Calculations on the Pd(C) defect in 4H-silicon carbide (4H, hexagonal carbon site, +2 charge state, defect density 1e20 cm⁻³, electron-phonon scattering neglected, isotropic average) with r²SCAN + T-matrix and Boltzmann transport (remark: this method missed its lab check on dopants that give free carriers) yield a lattice thermal conductivity at 300 K (with only the defect's mass change) of 165 W/(m K).